Calculated properties

Crystal; Space group; Method; Remark; Onset of direct absorption at 1 per μm [eV]; Theoretical onset above band gap [eV]; Onset of direct absorption at 10 per μm [eV]; Direct absorption at 589 nm [per μm]; Efficiency of an ideal solar cell 0.5 μm thick by direct absorption [%]
Tm(HCO2)3; R3m; r2SCAN shifted to the HSE06 gap; 4f levels left out; 6.06; 0.26; 6.97; 0.00; 0.0
F4H2RbTl; #97; r2SCAN shifted to the HSE06 gap with spin–orbit coupling; -; 6.04; 0.30; 6.14; 0.00; 0.0
F2HgK; #6; r2SCAN shifted to the HSE06 gap; -; 4.58; 1.04; 4.65; 0.00; 0.0
KAlSiO4; P31c; r2SCAN shifted to the HSE06 gap; -; 7.82; 1.48; 8.25; 0.00; 0.0
Cs2HoO4Tm; #164; r2SCAN shifted to the HSE06 gap; 4f levels left out; 4.46; 0.32; 5.82; 0.00; 0.0
C12H8CdN2O5; #2; r2SCAN+rVV10 shifted to the HSE06 gap; -; 3.64; 0.13; 3.67; 0.00; 0.7
B2K2Se7; #15; r2SCAN+rVV10 shifted to the HSE06 gap; -; 3.02; 0.32; 3.23; 0.00; 4.1
AcRbS4Si; #11; r2SCAN+rVV10 shifted to the HSE06 gap; -; 4.25; 0.31; 4.90; 0.00; 0.0
AgO8RbRe2; #12; r2SCAN shifted to the HSE06 gap; -; 4.30; 0.08; 4.66; 0.00; 0.0
C8H8Br2; P21/c; r2SCAN+rVV10 shifted to the HSE06 gap; -; 4.63; 0.06; 4.93; 0.00; 0.0
monoclinic lanthanum monosilicate; -; r2SCAN shifted to the HSE06 gap; -; 6.43; 0.20; 6.67; 0.00; 0.0
CeCl5Na2; #63; r2SCAN+U shifted to the HSE06 gap; -; 6.18; 1.44; 7.66; 0.00; 0.0
BiLi4O6Tl; #5; r2SCAN shifted to the HSE06 gap; -; 3.25; 0.48; 3.76; 0.00; 2.4
F9Hg2MgRb3; #164; r2SCAN shifted to the HSE06 gap; -; 4.14; 0.31; 5.85; 0.00; 0.0
Rb5Nb3OF18; I4cm; r2SCAN shifted to the HSE06 gap; -; 6.79; 0.64; 6.88; 0.00; 0.0
C13H11NO5; #2; r2SCAN+rVV10 shifted to the HSE06 gap; -; 3.14; 0.11; 3.66; 0.00; 3.2
AgMn6O24P7; #11; r2SCAN+U shifted to the HSE06 gap; -; 5.75; 2.06; 7.35; 0.00; 0.0
BaCrF7Zn; #14; r2SCAN+U shifted to the HSE06 gap; -; 5.91; 0.12; 8.39; 0.00; 0.0
MgSnO3; I4/mcm; r2SCAN shifted to the HSE06 gap; -; 3.58; 0.29; 5.04; 0.00; 0.8
Al2O3; Cmc21; r2SCAN shifted to the HSE06 gap; -; 6.18; 0.12; 7.80; 0.00; 0.0
Co2Cs3F9Pb; #164; r2SCAN+U shifted to the HSE06 gap; -; 5.91; 0.77; 6.43; 0.00; 0.0
CoCuF6Zn; #15; r2SCAN+U shifted to the HSE06 gap; -; 3.44; 0.11; 4.58; 0.00; 1.1
Ta6O13(TeO3)2; P63/m; r2SCAN+rVV10 shifted to the HSE06 gap; -; 4.52; 0.15; 4.93; 0.00; 0.0
F6HgKSc; #163; r2SCAN shifted to the HSE06 gap; -; 5.90; 0.51; 6.82; 0.00; 0.0
CsF6Np; #148; r2SCAN shifted to the HSE06 gap; -; 6.38; 2.88; 6.68; 0.00; 0.1
Ba3CaSn2O6; P-3m1; r2SCAN shifted to the HSE06 gap; -; 2.88; 0.31; 2.96; 0.00; 5.3
C17H13BrN4O2; #2; r2SCAN+rVV10 shifted to the HSE06 gap; -; 3.36; 0.01; 3.43; 0.00; 1.8
C6H6Au2N4Sn; #15; r2SCAN+rVV10 shifted to the HSE06 gap; -; 2.80; 0.02; 2.81; 0.00; 7.1
F7GeLa; #14; r2SCAN shifted to the HSE06 gap; -; 8.90; 0.02; 9.04; 0.00; 0.0
C16H14MnN8; #14; r2SCAN+rVV10 shifted to the HSE06 gap; -; 4.17; 0.26; 6.14; 0.00; 0.0
Cl3ISr2; #38; r2SCAN+rVV10 shifted to the HSE06 gap; -; 5.49; 0.18; 6.05; 0.00; 0.0
Cl6KNa2Pr; #146; r2SCAN+rVV10 shifted to the HSE06 gap; 4f levels left out; 6.51; 0.01; 6.56; 0.00; 0.0